[TM] Ru2GeSi (Fm-3m, no. 225) (remark: doubtful: it includes the strain energy of another functional's geometry): formation energy = -0.57 eV atom⁻¹
[GGA-PBEsol] CoAsS (P213): formation energy = -0.57 eV atom⁻¹
[r²SCAN] La2Fe3 (P-3m1, no. 164) (remark: doubtful: it includes the strain energy of another functional's geometry): formation energy = 0.20 eV atom⁻¹
[AM05] Ta2Cr3Fe (R-3m, no. 166) (remark: doubtful: it includes the strain energy of another functional's geometry): formation energy = -0.13 eV atom⁻¹
[PET-MAD-S 1.6+D3(BJ) (machine-learned potential)] CaHe2ZrF6 (Fm-3m): formation energy = -3.24 eV atom⁻¹
[r2SCAN+D3(BJ)-ATM+SOC] Ba2AuCuAs2 (P-6m2) (remark: doubtful: it includes the strain energy of another functional's geometry): formation energy = -0.99 eV atom⁻¹
[PET-OMAD-S (machine-learned potential)] RbAuS2 (Cmcm, no. 63): formation energy = -0.59 eV atom⁻¹
[MACE-MPA-0+D3(BJ) (machine-learned potential)] In3Al2P5 (C2, no. 5): formation energy = -0.34 eV atom⁻¹
[GGA-PBEsol] LaSnO (P4/nmm, no. 129): formation energy = -2.25 eV atom⁻¹
[MACE-MPA-0 (machine-learned potential)] CoNi5Cu4 (P4/mmm, no. 123): formation energy = 0.02 eV atom⁻¹
[PET-OMAD-S (machine-learned potential)] Hg2Zn2SeTe3 (P3m1, no. 156): formation energy = -0.27 eV atom⁻¹
[SevenNet-l3i5 (machine-learned potential)] CsAlSe2 (C2/c, no. 15): formation energy = -1.22 eV atom⁻¹